First-principles data

Crystal & Space group & Functional & Width of the hyperbolic range of photon energy [eV] & Chroma C* & Lightness L* & Redness a* & Yellowness b* & Least plasma energy over polarisations [eV] \\
\hline
zirconium monochloride (ZrCl) & #164 & r²SCAN & 0.18 & 22 & 76 & -13 & 18 & 0.25 \\